Computed values

rev-vdW-DF2//r2SCAN+rVV10 gives benzaldehyde adsorbed on α-cristobalite SiO2(101) with 4.9 single silanols per nm² (coverage 0.61 per nm², intact) (remark: the same calculation in r2SCAN+rVV10 missed its lab check) an E_slab+ads − E_slab − E_ads,free of -0.81 eV.